DFT results

Formula & Symmetry & Functional & Lattice parameter a [angstrom] & Unit cell dimension b [angstrom] & c-axis lattice parameter [angstrom] \\
\hline
MoVSe₄ & Pmma & rVV10 & 12.86 & 3.358 & 5.854 \\